DFT (PBE) gives the (010) surface of Sn2Si3CGe4 in Imm2 (4.0 Å film) an average nearest-neighbor distance of 2.441 Å, a slab thickness between the outermost nuclei of 2.787 Å and a shortest interatomic distance of 2.070 Å. DFT-LDA gives LaNiAlSb in #31 a calculated VBM–CBM gap of 0.00 eV. DFT (PBEsol) gives La8O4Se3S5 in P1 an average distance between S and its 4 nearest neighbours of 2.951 Å. DFT (PBE) gives the Fe2P-type Pt$_2$Ge(10$\bar{1}$0) surface (slab thickness = 5.9 Å) (remark: doubtful: it includes the strain energy of another functional's geometry) a specific surface energy of 1.37 J m-2. PET-OMAD-S (machine-learned potential) gives the w-boron nitride(11$\bar{2}$0) surface (slab thickness = 7.6 Å) a specific surface energy of 2.48 J m-2. DFT (r2SCAN) predicts that a neutral H interstitial in Ti6AlSiC4 in P-6m2 (48-atom cell) has a maximum atomic displacement in the host lattice of 0.151 Å. DFT (PBE) predicts that the MnP-type tungsten phosphide(100) surface (slab thickness = 11.5 Å) has a WF of 4.92 eV. DFT (r2SCAN) gives the V$_{Cu}^{0}$ defect in Mg$_3$CuO$_4$ in #221 (32-atom cell, chemical potentials of the pure elements) a formation energy of 0.68 eV. DFT (PBEsol) predicts that Zr$_3$CN$_2$ in #182 has a crystallographic density D$_x$ of 7.171 g cm⁻³, an average nearest-neighbor distance of 2.296 Å, a lattice constant a of 5.531 Å, a cell parameter along the c axis of 5.483 Å, an average distance between N and its 6 nearest neighbours of 2.297 Å and an average distance between C and its 6 nearest neighbours of 2.299 Å. DFT (PBEsol) gives Ge2SSe3 in C2 a lattice constant a of 8.118 Å, a b of 9.465 Å and a cell parameter along the c axis of 8.117 Å. DFT (PBEsol) predicts that the Mg$_{Ag}$ defect (site 3 of 3) in dyscrasite (Ag$_3$Sb) in #25 (Mg doping level: 16.7%) has a N(E) within ~0.4 eV of E$_F$ of 0.288 states/eV per atom. PET-MAD-S 1.6 (machine-learned potential) gives Pd$_3$Au in #225 a volume per atom of 15.7 Å^3/atom. DFT (PBE) predicts that the V$_{O}^{0}$ defect (site 2 of 8) in Hf$_2$ZrTiO$_8$ in #6 (24-site supercell) has an average outward breathing displacement of the defect's nearest neighbours of -0.114 Å and a maximum atomic displacement in the host lattice of 0.226 Å. PBE+SOC predicts that a nanosheet of BiSc$_3$Se$_2$S$_4$ (remark: doubtful: it includes the strain energy of another functional's geometry) has a formation energy per atom of -1.39 eV atom⁻¹. rev-vdW-DF2 predicts that a sheet of Ge2Sb4S3Te5 in Pm (1 layer) has a formation energy per atom of -0.11 eV atom⁻¹. MS2 predicts that the CaBGeP(100) surface in #129 (slab thickness = 10.0 Å) has a WF of 3.73 eV.